1. threefold-coordinated As with a dangling bond, bonded to one As, one Ga and one In, near the interface of Al₂O₃ on the As-terminated In₀.₅Ga₀.₅As(001) surface, 1.4 Å into the In0.5Ga0.5As from interface 2, the lower As-terminated (001) face of In0.5Ga0.5As against Al2O3, total charge 0, reaction: among the atoms of As-Cl + H2O, a step that breaks As-Cl, Al-O, Al-O and O-H and forms As-O, O-H, O-Al, Al-Cl and Al-O: DFT-r2SCAN (remark: one path at one site in one model; an end point may not be fully relaxed; not checked against measurements) energy of the final state relative to the neutral passivated site alone and H2O in the gas 0.68 eV